Formula & System & Functional & Remark & Energy as two hydroxyls less that as the whole molecule [eV] \\
\hline
amorphous InGaZnO$_4$ after uptake of one water molecule (molecular, or dissociative to give two OH) & at a site beside a void where it rests at charge 0 as two hydroxyls, with O bonded to Zn at 2.09 Å, In at 2.16 Å, In at 2.56 Å, and O bonded to In at 2.16 Å, In at 2.18 Å & HSE06 (relaxed in HSE06) & a learned potential made the glass; not checked against measurements, and a related check on crystals missed; one site in one model & -0.21 \\